Compound; Space group; System; Theory; Remark; Result
nickel metaborate (NiB2O4); C2/c; collinear uudd ordering; DFT-HSE06; -; "largest local magnetic moment (spin contribution) 1.738 μ_B; energy relative to the FM-initialized state -0.237 meV per Ni atom"
MgCrF5; C2/c; on the lattice of MnCrF5; DFT-PBEsol; -; largest local magnetic moment (spin contribution) 2.803 μ_B
CaMnCl4; P2/m; -; DFT (LDA); -; largest local magnetic moment (spin contribution) 4.426 μ_B
Cd2FeHgTe4; Pmm2; -; AM05; -; largest local magnetic moment (spin contribution) 3.200 μ_B
C4H12Cl2CuN20; P4nc; -; HISS; -; largest local magnetic moment (spin contribution) 0.783 μ_B
oxygen (O); P4_2/mnm; -; DFT (LDA); -; largest local magnetic moment (spin contribution) 0.622 μ_B
Ti4TaCrC4; P3m1; -; HISS; doubtful; largest local magnetic moment (spin contribution) 2.755 μ_B
Cs2MnF5; P4/mmm; +1.5% biaxial strain in the (001) plane, other dimensions held; DFT-PBEsol; not the ground state; "largest local magnetic moment (spin contribution) 3.645 μ_B; magnetocrystalline anisotropy energy (positive for an easy axis) 0.130 meV/atom; magnetocrystalline anisotropy constant K (K > 0 for an easy axis) 0.958 MJ/m³; M_orb for the most magnetic atomic species -0.033 μ_B; strain energy 0.347 meV/atom; ⟨σ_∥⟩ (tension positive) 0.604 GPa"